formula	space group	system	experimental value	functional	remark	calculated smallest direct gap [eV]
monoclinic As2Se3	C2/m, monoclinic	-1% uniaxial deformation along [010]	unstrained As2Se3 (phase not stated): smallest direct gap 2.2 eV (single crystal, optical absorption and photoconduction)	PBEsol+D3(BJ)	doubtful: the gap is so narrow that the bands may be crossed or inverted	0.407
hexagonal ZnRbAs	P-6m2, hexagonal	-	-	HSE06	-	1.003